Simulation summary

Task: estimate the r²SCAN result for Al7Ni5Ca (Imm2).
Answer: electrons per atom (filled shells, Ni 3d) 8.9, band centre from the Fermi level (filled shells, Ni 3d) -2.11 eV, electrons per atom (filled shells, Al 3p) 2.4 and band centre from the Fermi level (filled shells, Al 3p) -3.74 eV

Task: estimate the r2SCAN+U result for SnMnRb2O4 (I-4).
Answer: electrons per atom (filled shells, Sn 5p) 1.0, band centre from the valence band top (filled shells, Sn 5p) -4.10 eV, electrons per atom (filled shells, O 2p) 5.2 and band centre from the valence band top (filled shells, O 2p) -2.90 eV

Q: What does r2SCAN+U give for Li2Ni3O6 (P-1)?
A: The electrons per atom (filled shells, Ni 3d) is 8.0, the band centre from the valence band top (filled shells, Ni 3d) is -3.95 eV, the electrons per atom (filled shells, O 2p) is 5.0 and the band centre from the valence band top (filled shells, O 2p) is -3.61 eV.

Task: estimate the r²SCAN result for SnGa2 (P63/mmc).
Answer: electrons per atom (filled shells, Ga 4s) 1.3, band centre from the Fermi level (filled shells, Ga 4s) -5.29 eV, electrons per atom (filled shells, Ga 4p) 1.8, band centre from the Fermi level (filled shells, Ga 4p) -4.55 eV, electrons per atom (filled shells, Sn 5s) 1.6 and band centre from the Fermi level (filled shells, Sn 5s) -6.09 eV

Q: What does r2SCAN+U give for CoLaPbSbO6 (Pc)?
A: The electrons per atom (filled shells, La 4f) is 0.2, the band centre from the valence band top (filled shells, La 4f) is -2.44 eV, the electrons per atom (filled shells, Co 3d) is 7.2, the band centre from the valence band top (filled shells, Co 3d) is -2.76 eV, the electrons per atom (filled shells, Sb 5s) is 0.7 and the band centre from the valence band top (filled shells, Sb 5s) is -8.57 eV.

Task: estimate the r²SCAN result for FeWTi2 (P4/mmm).
Answer: electrons per atom (filled shells, Ti 3d) 2.9, band centre from the Fermi level (filled shells, Ti 3d) -1.62 eV, electrons per atom (filled shells, W 5d) 5.2, band centre from the Fermi level (filled shells, W 5d) -1.87 eV, electrons per atom (filled shells, Fe 3d) 6.8 and band centre from the Fermi level (filled shells, Fe 3d) -1.96 eV

Q: What does r²SCAN give for PuNpLi2N4 (I-4m2)?
A: The electrons per atom (filled shells, Pu 5f) is 4.9, the band centre from the valence band top (filled shells, Pu 5f) is -1.68 eV, the electrons per atom (filled shells, N 2p) is 3.8 and the band centre from the valence band top (filled shells, N 2p) is -2.95 eV.

Q: What does r²SCAN give for Lu2O2S (P-3m1)?
A: The electrons per atom (filled shells, S 3p) is 4.8 and the band centre from the valence band top (filled shells, S 3p) is -1.85 eV.

Task: estimate the r²SCAN result for Ni4MgCa2P3 (P-4m2).
Answer: electrons per atom (filled shells, Ni 3d) 9.0, band centre from the Fermi level (filled shells, Ni 3d) -2.11 eV, electrons per atom (filled shells, P 3p) 4.3 and band centre from the Fermi level (filled shells, P 3p) -4.30 eV

Task: estimate the r²SCAN result for Rh5Zr2Si3 (Cmc21).
Answer: electrons per atom (filled shells, Zr 4d) 3.0, band centre from the Fermi level (filled shells, Zr 4d) -2.94 eV, electrons per atom (filled shells, Rh 4d) 8.3, band centre from the Fermi level (filled shells, Rh 4d) -3.26 eV, electrons per atom (filled shells, Si 3p) 2.8 and band centre from the Fermi level (filled shells, Si 3p) -4.32 eV

Q: What does r²SCAN give for LaSc5Ir4 (P4/mmm)?
A: The electrons per atom (filled shells, La 5d) is 2.7, the band centre from the Fermi level (filled shells, La 5d) is -1.08 eV, the electrons per atom (filled shells, La 4f) is 0.1, the band centre from the Fermi level (filled shells, La 4f) is -0.65 eV, the electrons per atom (filled shells, Sc 3d) is 1.8 and the band centre from the Fermi level (filled shells, Sc 3d) is -2.77 eV.

Task: estimate the r²SCAN result for VGa2AgO6 (C2/c).
Answer: electrons per atom (filled shells, Ag 4d) 9.9, band centre from the valence band top (filled shells, Ag 4d) -1.46 eV, electrons per atom (filled shells, Ga 4s) 0.5, band centre from the valence band top (filled shells, Ga 4s) -6.21 eV, electrons per atom (filled shells, Ga 4p) 0.7 and band centre from the valence band top (filled shells, Ga 4p) -4.05 eV